{"formula": "Al2B3P4As", "sg": "R3m", "case": "(11-20) surface plane, 6.9 Å film", "xc": "LDA", "EA [eV]": 4.84}
{"formula": "YHf4Ru5", "sg": "P4/mmm", "case": "(110) surface plane, 9.1 Å film", "xc": "vdW-DF2", "vacuum work function [eV]": 4.49}
{"formula": "ZrTi5C6", "sg": "P-3m1", "case": "neutral C vacancy (site 2 of 3), 48-atom cell, from the pure elements", "xc": "HSE06", "remark": "doubtful: it includes the strain energy of another functional's geometry", "E_f [eV]": 0.97}
{"formula": "Sr2ZnSeO6", "sg": "Fm-3m", "xc": "HSE06", "remark": "doubtful", "direction-averaged hole mass m_h (harmonic mean) [m_0]": 1.126}
{"formula": "Ca2Pt3PdSi4", "sg": "C222", "case": "neutral Pt interstitial, 30-atom cell", "xc": "r2SCAN", "largest atomic shift in the host crystal [Å]": 2.385}
{"formula": "PdNi4", "case": "(110) film, about 9 Å thick ({100} on the underlying cubic axes), with Pt for the outermost Pd", "xc": "LDA", "DOS within ~0.2 eV of E_F [states/eV per atom]": 1.775, "spin polarization near the Fermi level [%]": -74.47, "maximum local spin moment [μB]": 0.753}
{"formula": "Mg3SnSSe3", "sg": "Cm", "xc": "HSE06", "average distance between Se and its 6 nearest neighbours [Å]": 2.808}
{"formula": "Ge3Si", "sg": "Pmc21", "case": "substitutional As on the Ge site (site 3 of 3), 1 in 24", "xc": "HSE06", "calculated maximum gap around the Fermi energy [eV]": 0.526, "calculated occupied-unoccupied gap [eV]": 0.000}
{"formula": "RuPd2Ni3GeSi2", "sg": "Amm2", "xc": "PET-OMat-S (machine-learned potential)", "transverse elastic wave velocity in the polycrystal [km s⁻¹]": 2.700, "θ_D from elastic constants [K]": 385.4}
{"formula": "Ba2CoAgN", "sg": "P4/mmm", "case": "Cl substituting for N, 1 in 6", "xc": "r2SCAN+SOC", "DOS within ~0.4 eV of E_F [states/eV per atom]": 0.492}
{"formula": "chromia", "case": "thin (010)-oriented layer, about 8 Å thick, with Al for the outermost Cr", "xc": "MS-B86bl", "magnetic moment per atom [μB per atom]": 0.60}
{"formula": "SmAu2Si2", "sg": "I4/mmm", "xc": "r2SCAN", "calculated band gap E_g [eV]": 0.00}
{"formula": "LiEuO2", "sg": "Pnma", "case": "(100) surface plane, 11.3 Å film", "xc": "PBEsol", "DOS within ~0.2 eV of E_F [states/eV per atom]": 1.154, "spin polarization near the Fermi level [%]": 100, "maximum local spin moment [μB]": 6.076}
{"formula": "MnNi3Se4", "sg": "P-43m", "case": "As substituting for Se, 1 in 16", "xc": "r2SCAN", "lattice parameter a [Å]": 5.324, "mean dopant–neighbour distance over the 4 closest atoms [Å]": 2.290, "volume change per atom [%]": 0.117}
{"formula": "BaSc2O4", "sg": "Cmcm", "case": "N substituting for O (next to 3 Sc), 1 in 24", "xc": "r2SCAN+D3(BJ)-ATM", "calculated maximum gap around the Fermi energy [eV]": 1.287, "calculated occupied-unoccupied gap [eV]": 1.287}
{"formula": "Y2Pd3Ga4Al", "sg": "P-4m2", "case": "neutral missing Ga atom (site 1 of 3), 30-atom cell", "xc": "PBEsol", "remark": "doubtful: it relaxed to a cell whose proportions differ from the given one's by over 8%", "DOS within ~0.4 eV of E_F [states/eV per atom]": 0.487}
{"formula": "In5N2PAs2", "sg": "R3m", "xc": "LDA", "remark": "doubtful: it includes the strain energy of another functional's geometry", "E_form [eV atom⁻¹]": -0.01}
{"formula": "Mn2Pd7Sn3", "sg": "I4/mmm", "case": "neutral antisite Mn on the Sn sublattice (8-fold site), 24-atom cell, from the pure elements", "xc": "r2SCAN", "E_f [eV]": 0.39}
{"formula": "Ta6CoSn2", "sg": "P31m", "case": "Bi substituting for Sn, 1 in 6", "xc": "HSE06", "DOS within ~0.4 eV of E_F [states/eV per atom]": 0.434}
{"formula": "HfAlC2", "sg": "P4/mmm", "case": "(110) surface plane, 9.0 Å film", "xc": "HISS", "remark": "doubtful: it includes the strain energy of another functional's geometry", "surface energy γ [J m-2]": 1.35}
{"formula": "Sc3InAl2N6", "sg": "P-3m1", "case": "neutral missing Al atom, 48-atom cell", "xc": "vdW-DF-cx", "remark": "doubtful: the moment doesn't fit the electron count, so bands are partly filled on this k-mesh", "cell spin magnetic moment [μB]": 1.351, "maximum local spin moment [μB]": 0.202}
{"formula": "Sr3SiO", "sg": "Pnma", "case": "(100) surface plane, 14.1 Å film", "xc": "r2SCAN", "ionization energy [eV]": 1.84}
{"formula": "Ta6W5Ru", "sg": "Immm", "xc": "r2SCAN", "DOS within ~0.4 eV of E_F [states/eV per atom]": 0.538}
{"formula": "MgGaAlSe2Te2", "sg": "P1", "xc": "r2SCAN", "E_form [eV atom⁻¹]": -0.84}
{"formula": "Rh3Ni", "sg": "I4/mmm", "xc": "PBEsol+DMFT", "long-time d-shell moment in the paramagnet (maximum over sites) [μB]": 0.268, "largest instantaneous d-electron local moment [μB]": 1.300, "quasi-particle mass in units of the bare band mass": 1.462}
{"formula": "Ta2Nb5", "sg": "C2/m", "case": "Sn substituting for Nb (next to 9 Nb and 5 Ta), 1 in 20", "xc": "PBEsol", "remark": "doubtful", "substitutional energy [eV]": -0.50}
{"formula": "Rb2Cd2SSe2", "sg": "C2/m", "case": "neutral missing Cd atom, 28-atom cell", "xc": "r2SCAN", "calculated maximum gap around the Fermi energy [eV]": 1.790, "calculated occupied-unoccupied gap [eV]": 0.000}
{"formula": "Y6ScAlN8", "sg": "P2/m", "case": "neutral antisite Sc on the Y sublattice (site 1 of 4), 32-atom cell, from the pure elements", "xc": "TM", "remark": "doubtful: it includes the strain energy of another functional's geometry", "E_f [eV]": -0.24}
{"formula": "Rb2CaZn2Se3S", "sg": "Cm", "xc": "r2SCAN+D4", "ε_s": 9.4}
{"formula": "Li2TlCl3", "sg": "Immm", "case": "(010) surface, 12.8 Å film", "xc": "PET-OMat-S (machine-learned potential)", "surface energy γ [J m-2]": 0.11}
{"formula": "HgAs2", "sg": "P-3m1", "case": "(11-20) surface plane, 5.5 Å film", "xc": "optB88-vdW", "remark": "doubtful: it includes the strain energy of another functional's geometry", "surface energy γ [J m-2]": 0.59}
{"formula": "Rb4IBr3F4", "sg": "Amm2", "xc": "r2SCAN", "electron effective mass [m_0]": 1.28}